Computed values

compound & system & functional & remark & reaction energy (from the separated reactants to the separated products) [eV] & reaction energy (from the separated reactants to the adsorbed products, before desorption) [eV] & desorption energy of the gaseous product [eV] \\
\hline
β-Si3N4(0001) with 6.0 NH2 and 6.0 NH per nm² & reaction N-SiH2(NEt2)* + N → N-SiH(NEt2)* + NH (hydrogen abstraction by a radical; following N-H* + SiH2(NEt2)2 → N-SiH2(NEt2)* + HNEt2; the grafted Si is bonded to one NH of the surface), 1.50 nm² cell & RPBE//r2SCAN+rVV10 & not checked against measurements & 0.04 & -0.07 & 0.11 \\